compound; symmetry; method; result
orthorhombic BBeW; Pnma; PBE; incompressibility 263 GPa
tetragonal HfMgN₂; I4₁/amd; r²SCAN; r2SCAN electronic dielectric constant 7.44
tetragonal Co₂MnPt; I4/mmm; r²SCAN; magnetic moment 2.04 μ_B/atom
orthorhombic Fe₃Li₅O₈; F222; r2SCAN+U; formation energy from the elements -1.87 eV atom⁻¹